Computed values

Calculations on trigonal cesium hexafluorohafnate (Cs2HfF6) (space group P-3m1) with r2SCANh (remark: without LO-TO splitting) yield a highest optical phonon frequency at Γ of 587 cm⁻¹.